First-principles data

| Compound | Space group | System | Theory | Remark | Result |
|---|---|---|---|---|---|
| P-3m1 hexagonal La₂O₃ (0001) film, free-standing, 4 cation layers | - | 2×2 slab with H₂O adsorbed on both sides, 1 per 53 Å² on each, indexed to a 3.9 × 3.9 × 6.1 Å cell | r2SCAN+rVV10 | not checked against measurements; it may have no barrier to the lower form; sensitive to the arrangement of H; only metastable | unsigned vacuum potential jump ΔV_vac between opposite faces 0.00 eV; ionisation potential shift relative to the clean slab (measured from the bulk valence band maximum, averaged over the two faces) -0.60 eV |
| amorphous phase of In-Ga-Zn-O with 1:4:1 cation stoichiometry | - | O atom (bonded to 3 Ga; 2.57 Å from the defect) at interstitial H (charge -1; as H on metal; nearest metals Ga at 1.6 Å, Ga at 1.8 Å, Zn at 2.8 Å, Ga at 3.1 Å and In at 3.2 Å) | r2SCAN | not checked against measurements; a learned potential made the glass; usually not the lowest form at this charge; without the cell's charged background, about 0.2 eV higher per unit of positive charge; with the core hole its sign may differ | initial-state chemical shift of the O 1s binding energy from its mean in the defect-free film -0.09 eV; initial-state ΔBE(O 1s) vs. the same atom without the defect -0.06 eV |
| gaseous Rh(CH3S)Cl2 | - | - | ωB97M-V//ωB97X-D3(BJ) | - | 2S+1 (ground state) 3 |
| vitreous Ga₂O₃ | - | reaction Ga-O + HF → Ga-F + H-O of one molecule with one Ga-O bond, for one 1.84 Å Ga–O bond chosen for its low-energy transition state, attacked Ga coordinated by 4 O, leaving O by 3 Ga, Ga–O–Ga angles 94° and 118° to that bond | rev-vdW-DF2 on r2SCAN+rVV10 geometries | barely checked against measurements; a learned potential made the glass; probably about 0.2 eV too low, to judge by coupled cluster on molecules; the search is unsure in glasses with a metal; the attacked bond doesn't fully break | ETS (vs. free gas + empty glass) -0.12 eV; energy barrier relative to the most stable pre-reaction complex at the bond 0.18 eV |
| reactant complex of the gas-phase protolysis Cu(iPr-amd) + (CH3)3CNH2 → Cu((CH3)3CNH) + HiPr-amd | - | singlet; HiPr-amd: N,N'-diisopropylacetamidine, iPr-amd: N,N'-diisopropylacetamidinate | PBE0-D3(BJ)//ωB97X-D3(BJ) | not checked against measurements | enthalpy relative to the separated reactants at 298 K -145.4 kJ/mol |
| Pt₂Al₃ | P3̄m1, trigonal | free-standing 2.99 nm thick (10-10) film, 25-atomic-layer slab with two Al-terminated surfaces | RPBE on rescaled r2SCAN geometries | not checked against measurements | per-atom excess energy E_exc vs. bulk (0 K, extra atoms vs. Al metal) 0.078 eV/atom; excess energy normalised by nominal surface area (T = 0 K, extra atoms referred to aluminum metal) 1.14 J/m2 |
| pristine Pd(111) | - | Co atom (in C6H5CoO; bonded to 6 C, and to 2 Pd of the surface) of the adsorbed product of the step CoCp(CO)2 → Co(C5H5)(CO)* + CO*, coverage 0.95 × 10¹⁴ cm⁻² | r2SCAN+rVV10 | may be in another magnetic state; the product may have lower forms | Co-C bond length (min) 1.82 Å; distance from Co to its farthest bonded C neighbor 2.12 Å; shortest Co–Pd bond length to the surface 2.50 Å; d_max(Co–Pd) to the surface 2.56 Å; z coordinate relative to the highest non-hydrogen atom of the slab without adsorbate 2.0 Å |
| clean CuO(111) | - | reaction Cu(Me2amd)2* + 2 H* (on O) → Cu vacancy holding 2 H + Cu(Me2amd)2(g) (Me2amd = N,N'-dimethylacetamidinate) at a top Cu atom (originally bonded to 3 O), lateral cell area of 1.39 nm² | RPBE//r2SCAN+rVV10 | not checked against measurements; a state may be metastable; another spin state is close in energy; crowded by its periodic images; its electronic state is in doubt; r2SCAN+rVV10 distorts this crystal's cell | E_des(etch product) -0.08 eV |
| bare Cu(110) | - | ordered monolayer of the amine C4H11N (R-NH2 → RNH2*, R = butyl), 3.72 molecules per nm², 1 per cell | optB88-vdW on rev-vdW-DF2 geometries | not checked against measurements; noisy by about 0.05 eV | substrate work function before coating 4.75 eV |
| monoclinic HfO₂ | - | Zr–N complex (Zr(Hf)–Nᵢ), charge +1, atom: N with 2 O at 1.46 to 1.51 Å, 1 Zr at 2.16 Å and 1 Hf at 2.45 Å, part of the defect | PBEsol ΔSCF on r2SCAN geometries | such values missed their lab check | N 1s core-level shift with respect to N_O in the -1 charge state 5.34 eV |
| GaAs | - | Zr on the Ga site (Zr(Ga)), charge 0, spin 1/2, about D2 symmetry, nucleus: As with 3 Ga at 2.44 to 2.45 Å and 1 Zr at 2.61 Å, 2.61 Å from the atom with the most spin, mean of 4 alike | PBEsol on HSE06 geometries | the isotropic part lacks core polarization; in a test radical the isotropic part was over 25% off the all-electron value | Fermi contact hyperfine constant of ⁷⁵As -33.8 MHz; b(⁷⁵As) (anisotropic hf term, A∥ = a + 2b) -2.15 MHz |
| bare Ge(100), with buckled dimers (p(2×2)) | - | C atom (bonded to H and 2 C; C-C 1.38 to 1.48 Å) of intact adsorbed Pt(MeCp)Me3, coverage 0.78 per nm² | r2SCAN+rVV10 | partly dissociated, with a bond stretched by over 18%; at best metastable, as a reacted form is lower | r(C-H) 1.08 Å; z coordinate relative to the highest non-hydrogen atom of the slab without adsorbate 2.4 Å |
| intermediate of the gas-phase abstraction IrF6 + GeH3 → IrF5 + GeH3F | - | triplet, with both the old and the new bonds, off the path | ωB97X-D3(BJ) | - | entropy with respect to the infinitely separated reactants (298 K, 1 bar) -122.8 J/(mol K); Hirshfeld fragment charge (first reactant) -0.39 e; spin density summed over the first reactant's atoms 2.00 |
| Ge-substituted perovskite BaZrO₃ (1 Ge on Zr sites per 8 formula units) | - | stress-free, space group Pm-3m, pseudocubic axes a ≤ b ≤ c | r2SCAN+rVV10 | this method missed its lab check; its symmetry isn't settled | soft-mode frequency (E ∥ a) 118 1/cm; soft phonon frequency for polarization along b 118 1/cm; soft-mode wavenumber along c 118 1/cm; Δε_soft/ε_ion along a 0.37; ratio of the soft-mode dielectric strength to the ionic permittivity along b 0.37; soft-mode fraction of the ionic dielectric tensor component ε_ion,cc 0.37 |
| HfZrO₄ | Pc, monoclinic | La–H complex (La(Hf)–Hᵢ), polar orthorhombic, layer-by-layer Hf/Zr ordering on (001), defect charge -1, total spin 1/2, defect point group ≈ C1 | PBEsol on HSE06 geometries | this charge is never the stable one | integrated spin density summed over all H sites 0.21 electrons; integrated spin density summed over all Hf sites 0.07 electrons; integrated spin density summed over all La sites 0.05 electrons; integrated spin density summed over all O sites 0.28 electrons; integrated spin density summed over all Zr sites 0.39 electrons |
| zinc blende GaN with Zn on 12.5% of the cation sites and W on 4.17% of the cation sites | - | stress-free, one quasi-random Ga40Zn6W2N48 cell | r2SCAN+rVV10 | - | ECN(Ga) 3.9; average bond distance of Ga to its bonded neighbors 1.943 Å; ECN(Zn) 3.7; average bond distance of Zn to its bonded neighbors 2.003 Å; ECN(W) 4.0; average bond distance of W to its bonded neighbors 1.872 Å |